DFT results

* a-InGaZnO4, O atom (bonded to 2 In, 1 Ga and 1 Zn; 3.47 Å from the defect) at interstitial H (charge +1; as a hydroxyl; nearest metals Zn at 2.2 Å, Ga at 2.3 Å, In at 2.4 Å, In at 2.6 Å and Zn at 2.7 Å): LAK on r²SCAN geometries (remark: such values missed their lab check; a learned potential made the glass) ¹⁷O quadrupolar coupling constant C_Q -1.63 MHz